Simulation summary

Task: estimate the r2SCAN, from the Fermi surface result for tetragonal CaZn2Al2 [No. 139].
Answer: mean free-carrier plasma frequency ω_pl 6.34 eV

Task: estimate the r²SCAN result for monoclinic Ba3B6O11F2 [No. 4].
Answer: theoretical density 4.31 g/cm^3, energy above the lowest-energy combination of other phases -10 meV/atom and crystal binding energy relative to isolated atoms 6.51 eV/atom

Q: What does isotropic Eliashberg theory in PBEsol give for LuRh3B2 [P6/mmm]?
A: The superconducting transition temperature from isotropic Eliashberg theory is 3.5 K.

Task: estimate the r2SCAN with spin-orbit coupling result for hexagonal KHgBi [No. 194].
Answer: band gap calculated with r2SCAN including spin-orbit coupling 0.57 eV

Task: estimate the r²SCAN result for monoclinic Rb2Sr2W3O12 [No. 5].
Answer: theoretical density 5.06 g/cm^3, energy above the lowest-energy combination of other phases 51 meV/atom and crystal binding energy relative to isolated atoms 5.97 eV/atom

Q: What does r²SCAN give for MgWB4 [Immm]?
A: The flat-surface solar absorptance is 44 %, the LSPR quality factor −ε′/ε″ (λ = 633 nm) is 0.21, the reflectivity at 633 nm is 52 % and the light transmittance τ_v of a layer of thickness 10 nm under daylight illumination is 40 %.

Q: What does r²SCAN give for trigonal Na2ZrBr6 [No. 162]?
A: The electronic dielectric constant is 3.30.

Task: estimate the r2SCAN+rVV10 with independent particles and r2SCAN+rVV10's gap, at long wavelengths result for orthorhombic KSrAs [No. 62].
Answer: Δn(ω→0) in the IPA 0.055 and independent-particle refractive index in the long-wavelength limit 2.50